formula	space group	lab value	functional	result
Rb3Y3HfSe8 (rubidium yttrium hafnium selenide)	R-3m	-	r2SCAN+rVV10 shifted to the HSE06 gap	refractive index at 589 nm (E ⊥ c) 2.56; n (E ∥ c, λ = 589 nm) 2.33
Sr2CrWO6	P21/c	-	r2SCAN+U shifted to the HSE06 gap	refractive index at 589 nm normal to the ab plane 1.79; RI at 589 nm (along a) 2.08; index of refraction for b-polarized light (589 nm) 2.10
Na2Ta2SeS3	P3m1	-	r2SCAN shifted to the HSE06 gap	refractive index at 589 nm (E ⊥ c) 4.90; n (E ∥ c, λ = 589 nm) 3.14
SrIn2CrBr6 (strontium indium chromium bromide)	P-1	-	r2SCAN+U+rVV10 shifted to the HSE06 gap	refractive index (589 nm, 51° from c) 1.97; 589 nm refractive index along an indicatrix axis inclined at 38° to a 2.01; principal refractive index at 589 nm (31° from b) 2.02
CaEu2(BO3)2	C2/m	-	r2SCAN shifted to the HSE06 gap	n (E ∥ c, λ = 589 nm) 1.97; index of refraction for b-polarized light (589 nm) 1.97; index of refraction for 589 nm light polarized perpendicular to the bc-plane 2.15
barium perchlorate	Fddd	-	r2SCAN shifted to the HSE06 gap	RI at 589 nm (along a) 1.66; index of refraction for b-polarized light (589 nm) 1.67; n (E ∥ c, λ = 589 nm) 1.65
Rb3La2AcTe6	C2/m	-	r2SCAN shifted to the HSE06 gap + spin-orbit coupling	refractive index at 589 nm normal to the ab plane 2.49; index of refraction for b-polarized light (589 nm) 2.73; RI at 589 nm (along a) 2.73
yttrium fluoride	P-3c1	YF3 (Pnma): refractive index 1.46 (at 2500 nm)	r2SCAN shifted to the HSE06 gap	refractive index at 589 nm (E ⊥ c) 1.60; n (E ∥ c, λ = 589 nm) 1.59
Rb2HfH6 (rubidium hafnium hydride)	Ama2	-	r2SCAN shifted to the HSE06 gap	RI at 589 nm (along a) 1.99; index of refraction for b-polarized light (589 nm) 1.90; n (E ∥ c, λ = 589 nm) 1.91
Cs3Au2Br (cesium gold bromide)	P4/mmm	-	r2SCAN shifted to the HSE06 gap	refractive index at 589 nm (E ⊥ c) 2.44; n (E ∥ c, λ = 589 nm) 2.34
Ca2Mn(BO3)2	C2/m	-	r2SCAN+U shifted to the HSE06 gap	refractive index (589 nm, 9° from c) 1.75; index of refraction for b-polarized light (589 nm) 1.80; index of refraction at 589 nm approximately perpendicular to the bc-plane 1.82
TlCrCl3 (thallium chromium chloride)	Pnma	-	r2SCAN+U+rVV10 shifted to the HSE06 gap	RI at 589 nm (along a) 2.01; index of refraction for b-polarized light (589 nm) 2.04; n (E ∥ c, λ = 589 nm) 2.04
Sr2IO5	C2	-	r2SCAN shifted to the HSE06 gap	n (E ∥ c, λ = 589 nm) 0.19; index of refraction for b-polarized light (589 nm) 1.71; index of refraction for 589 nm light polarized perpendicular to the bc-plane 1.83
ordered Hf0.75Zr0.25Se2	R-3m	-	r2SCAN+rVV10 shifted to the HSE06 gap	refractive index at 589 nm (E ⊥ c) 4.73; n (E ∥ c, λ = 589 nm) 3.21
NaGaCl4	P212121	-	r2SCAN+rVV10 shifted to the HSE06 gap	RI at 589 nm (along a) 1.72; index of refraction for b-polarized light (589 nm) 1.71; n (E ∥ c, λ = 589 nm) 1.71
CaMnO2 (calcium manganese oxide)	R-3m	-	r2SCAN+U shifted to the HSE06 gap	refractive index at 589 nm (E ⊥ c) 1.98; n (E ∥ c, λ = 589 nm) 1.97
C12H28Br12Cu6N4Pb	R-3	-	r2SCAN+rVV10 shifted to the HSE06 gap	refractive index at 589 nm (E ⊥ c) 1.93; n (E ∥ c, λ = 589 nm) 1.96
K2In3	I4/mmm	-	r2SCAN shifted to the HSE06 gap	refractive index at 589 nm (E ⊥ c) 4.09; n (E ∥ c, λ = 589 nm) 3.75
lithium manganese oxide	C2/m	-	r2SCAN+U shifted to the HSE06 gap	589 nm refractive index along an indicatrix axis inclined at 52° to a 2.29; refractive index (589 nm, 19° from c) 2.42; index of refraction for b-polarized light (589 nm) 2.48
Li2SnBr4 (lithium tin bromide)	C2/m	-	r2SCAN+rVV10 shifted to the HSE06 gap	n (E ∥ c, λ = 589 nm) 2.10; index of refraction for b-polarized light (589 nm) 2.21; index of refraction for 589 nm light polarized perpendicular to the bc-plane 2.21
Sr3LaMn2W2O12	P21	-	r2SCAN+U shifted to the HSE06 gap	index of refraction at 589 nm approximately perpendicular to the bc-plane 2.35; index of refraction for b-polarized light (589 nm) 2.36; refractive index (589 nm, 6° from c) 2.47
CsBiP2S6	P21	-	r2SCAN shifted to the HSE06 gap + spin-orbit coupling	589 nm refractive index along an indicatrix axis inclined at 22° to a 2.71; index of refraction for b-polarized light (589 nm) 2.73; refractive index (589 nm, 27° from c) 2.78
Zr2IBr5	Amm2	-	r2SCAN+rVV10 shifted to the HSE06 gap	RI at 589 nm (along a) 0.83; index of refraction for b-polarized light (589 nm) 2.09; n (E ∥ c, λ = 589 nm) 2.17
C4H12N18O4Zn	P21/c	-	r2SCAN+rVV10 shifted to the HSE06 gap	refractive index (589 nm, 18° from c) 1.50; 589 nm refractive index along an indicatrix axis inclined at 36° to a 1.86; index of refraction for b-polarized light (589 nm) 1.90
NaCa2VF8 (sodium calcium vanadium fluoride)	Cmmm	-	r2SCAN+U shifted to the HSE06 gap	RI at 589 nm (along a) 1.41; index of refraction for b-polarized light (589 nm) 1.43; n (E ∥ c, λ = 589 nm) 1.46
CsErP2O7	P21/c	-	r2SCAN shifted to the HSE06 gap	589 nm refractive index along an indicatrix axis inclined at 23° to a 1.59; index of refraction for b-polarized light (589 nm) 1.60; refractive index (589 nm, 37° from c) 1.61
La4Mn3TiO12 (lanthanum manganese titanium oxide)	P-1	-	r2SCAN+U shifted to the HSE06 gap	principal refractive index at 589 nm (43° from b) 2.35; 589 nm refractive index along an indicatrix axis inclined at 43° to a 2.74; refractive index n for 589 nm light polarised almost normal to the a–b plane 3.40
Li4Ca3Mn2N6 (lithium calcium manganese nitride)	C2/m	-	r2SCAN shifted to the HSE06 gap	refractive index (589 nm, 36° from c) 2.39; 589 nm refractive index along an indicatrix axis inclined at 44° to a 2.45; principal refractive index at 589 nm (26° from b) 3.30
MgNiCo5O12 (magnesium nickel cobalt oxide)	P1	-	r2SCAN+U+rVV10 shifted to the HSE06 gap	refractive index at 589 nm normal to the ab plane 2.51; index of refraction for b-polarized light (589 nm) 3.23; index of refraction at 589 nm approximately perpendicular to the bc-plane 3.24
Rb3MnSc3S8 (rubidium manganese scandium sulfide)	R-3m	-	r2SCAN+rVV10 shifted to the HSE06 gap	refractive index at 589 nm (E ⊥ c) 2.74; n (E ∥ c, λ = 589 nm) 2.47
zinc oxide	R3m	ZnO (wurtzite, P63mc): refractive index 2.01 (single crystal, at 600 nm, along c); ZnO (zincite, P63mc): refractive index 2.004 (at 589 nm, in the basal plane)	r2SCAN shifted to the HSE06 gap	refractive index at 589 nm (E ⊥ c) 2.06; n (E ∥ c, λ = 589 nm) 2.07
antimony thiophosphate	P21/m	-	r2SCAN+rVV10 shifted to the HSE06 gap	589 nm refractive index along an indicatrix axis inclined at 11° to a 2.67; refractive index (589 nm, 10° from c) 2.99; index of refraction for b-polarized light (589 nm) 4.32